formula & symmetry & case & functional & result \\
\hline
CdB₂GeO₆ & R3̄, No. 148 & lattice fixed to that of MgB₂GeO₆ & r2SCAN meta-GGA & mean distance to the nearest neighbour 1.487 Å; mean distance from the Cd site to its 6 nearest neighbours 2.203 Å \\
Li2ZrSe3 & C2/m & - & r2SCAN meta-GGA & mean distance from Li to its 6 nearest neighbours 2.775 Å \\